| compound | symmetry | case | method | result |
|---|---|---|---|---|
| GaTaO$_4$ (gallium tantalum oxide) | I4$_1$md | holes in the valence band | r²SCAN with spin–orbit coupling | thermopower at 300 K for a doping level of 1e+18 cm⁻³ 577 μV/K; thermopower at 300 K for a doping level of 1e+19 cm⁻³ 379 μV/K; thermopower at 300 K for a doping level of 1e+20 cm⁻³ 190 μV/K; thermopower at 300 K for a doping level of 1e+21 cm⁻³ 56 μV/K |
| MnMoO3(SeO3)·H2O | P-1 | - | r²SCAN+U | heat capacity per unit mass at constant volume and 298 K 0.589 J g⁻¹ K⁻¹ |
| kieserite-type MgSeO$_4$·H$_2$O | C2/c | - | DFT-r2SCAN | static ε$_r$ 5.8 |
| alpha-LiAlO2 | R-3m | at 300 K | DFT-r2SCAN | phonon frequency at 50% of cumulative κ$_{lat}$ (grain size 100 nm) 248 1/cm; phonon frequency at 90% of cumulative κ$_{lat}$ (grain size 100 nm) 495 1/cm |